First-principles data

| Formula | Functional | Remark | Bond dissociation enthalpy at 298 K [kJ/mol] | ΔG_rxn at 298 K and 1 bar [kJ/mol] | ΔG_rxn at 500 K and 1 bar [kJ/mol] | ΔG_rxn at 700 K and 1 bar [kJ/mol] |
|---|---|---|---|---|---|---|
| gas-phase reaction Se(NMe2)2 → Se(NMe2) + NMe2 | ωB97M-V//PBE0-D3(BJ) | not checked against measurements | 178.0 | 117 | 76 | 36 |